With r2SCAN meta-GGA, we obtain for Si_C^{×} in Zr4SiC2 (P21/m, #11) (28-atom cell) an average outward relaxation of the first-neighbor shell around the defect of 0.175 Å and a maximum atomic displacement in the host lattice of 0.263 Å.
With r2SCAN meta-GGA, we obtain for Ni_Mg^{×} in MgNi3B (Pm-3m, #221) (35-atom cell) an average outward relaxation of the first-neighbor shell around the defect of -0.124 Å and a maximum atomic displacement in the host lattice of 0.141 Å.
With r2SCAN meta-GGA, we obtain for Va_Al^{×} (site 7 of 7) in Al7As2Sb5 (Cm, #8) (42-atom cell) an average outward relaxation of the first-neighbor shell around the defect of -0.265 Å and a maximum atomic displacement in the host lattice of 0.284 Å.
Calculations on Va_Ge^{×} in Sr3GeSe4 (Pmn21, #31) (32-atom cell) with HSE06 hybrid DFT (remark: doubtful: the cell, or its vacuum, may be too small for this result) yield an average outward relaxation of the first-neighbor shell around the defect of 0.950 Å and a maximum atomic displacement in the host lattice of 0.953 Å.
With r2SCAN meta-GGA, we obtain for Va_Si^{×} in SrCaSi (F-43m, #216) (24-atom cell) an average outward relaxation of the first-neighbor shell around the defect of 0.178 Å and a maximum atomic displacement in the host lattice of 0.517 Å.
Calculations on a neutral Cd vacancy (site 2 of 3) in Cd6S5Se (C2) (36-atom cell) with r2SCAN meta-GGA yield an average outward relaxation of the first-neighbor shell around the defect of -0.088 Å and a maximum atomic displacement in the host lattice of 0.114 Å.
Calculations on Va_Se^{×} in Ag3VSe4 (P-43m, #215) (32-atom cell) with r2SCAN meta-GGA yield an average outward relaxation of the first-neighbor shell around the defect of -0.573 Å and a maximum atomic displacement in the host lattice of 0.852 Å.
Calculations on Va_Ca^{×} in CaPdAu (C2/m, #12) (36-atom cell) with r2SCAN meta-GGA yield an average outward relaxation of the first-neighbor shell around the defect of -0.086 Å and a maximum atomic displacement in the host lattice of 0.737 Å.
Calculations on Mo_Ta^{×} (next to 1 Mo, 3 Ta and 4 W) in Ta3W4Mo2 (P-3m1, #164) (36-atom cell) with r2SCAN meta-GGA yield an average outward relaxation of the first-neighbor shell around the defect of -0.025 Å and a maximum atomic displacement in the host lattice of 0.030 Å.
Calculations on Te_S^{×} in CdZn2STe2 (P3m1, #156) (24-atom cell) with r2SCAN meta-GGA yield an average outward relaxation of the first-neighbor shell around the defect of 0.201 Å and a maximum atomic displacement in the host lattice of 0.256 Å.
With r²SCAN+D3(BJ), we obtain for Va_Se^{×} (site 2 of 3) in ordered TaSe1.5Te0.5 (P-6m2, #187) (36-atom cell) an average outward relaxation of the first-neighbor shell around the defect of 0.444 Å and a maximum atomic displacement in the host lattice of 1.580 Å.
With r2SCAN meta-GGA, we obtain for Va_S^{×} (site 2 of 3) in Li5AlS4 (P21/m, #11) (40-atom cell) an average outward relaxation of the first-neighbor shell around the defect of -0.009 Å and a maximum atomic displacement in the host lattice of 0.467 Å.
With DFT (PBEsol), we obtain for Va_Sr^{×} in Sr2FeAs2O6 (C2/m, #12) (33-atom cell) an average outward relaxation of the first-neighbor shell around the defect of 0.157 Å and a maximum atomic displacement in the host lattice of 0.363 Å.
Calculations on a neutral Sc vacancy (14-fold site) in Sc9Ga3O2 (P-3m1) (28-atom cell) with r2SCAN meta-GGA yield an average outward relaxation of the first-neighbor shell around the defect of 0.073 Å and a maximum atomic displacement in the host lattice of 0.284 Å.
With r2SCAN meta-GGA, we obtain for Ag_Pd^{×} (site 1 of 4) in ScPd9Ag2 (P4/mmm, #123) (24-atom cell) an average outward relaxation of the first-neighbor shell around the defect of 0.000 Å and a maximum atomic displacement in the host lattice of 0.005 Å.
With r2SCAN meta-GGA, we obtain for Au_Ga^{×} (4-fold site) in Ca2MgAu4Ga3 (P-4m2, #115) (30-atom cell) an average outward relaxation of the first-neighbor shell around the defect of 0.174 Å and a maximum atomic displacement in the host lattice of 0.178 Å.
Calculations on Va_Ga^{×} in Mg3Ag7Ga2 (I4/mmm, #139) (24-atom cell) with r2SCAN meta-GGA yield an average outward relaxation of the first-neighbor shell around the defect of -0.018 Å and a maximum atomic displacement in the host lattice of 0.076 Å.
With r2SCAN meta-GGA, we obtain for a neutral Nb vacancy in Mg2NbRh4In (P4/mmm) (32-atom cell) an average outward relaxation of the first-neighbor shell around the defect of 0.067 Å and a maximum atomic displacement in the host lattice of 0.097 Å.
With DFT (PBEsol), we obtain for a neutral Co vacancy (next to 12 Co) in Co7Ga (Fm-3m) (32-atom cell) an average outward relaxation of the first-neighbor shell around the defect of -0.037 Å and a maximum atomic displacement in the host lattice of 0.037 Å.
With r2SCAN meta-GGA, we obtain for Va_Rh^{×} in YRhBi2 (P4/nmm, #129) (32-atom cell) an average outward relaxation of the first-neighbor shell around the defect of -0.015 Å and a maximum atomic displacement in the host lattice of 0.216 Å.
Calculations on a neutral Sr vacancy in SrAuZn3 (I4mm) (25-atom cell) with r2SCAN meta-GGA yield an average outward relaxation of the first-neighbor shell around the defect of -0.027 Å and a maximum atomic displacement in the host lattice of 0.061 Å.
With r2SCAN meta-GGA, we obtain for a neutral I vacancy (site 1 of 3) in Na4LiI5 (Immm) (50-atom cell) an average outward relaxation of the first-neighbor shell around the defect of -0.071 Å and a maximum atomic displacement in the host lattice of 0.258 Å.
Calculations on Ru_Ti^{×} in TiWRu3Co3 (P-4m2, #115) (32-atom cell) with r2SCAN meta-GGA yield an average outward relaxation of the first-neighbor shell around the defect of -0.036 Å and a maximum atomic displacement in the host lattice of 0.045 Å.
With r2SCAN meta-GGA, we obtain for Va_Sc^{×} (site 2 of 2) in YSc4AlN6 (C2/m, #12) (36-atom cell) an average outward relaxation of the first-neighbor shell around the defect of 0.133 Å and a maximum atomic displacement in the host lattice of 0.462 Å.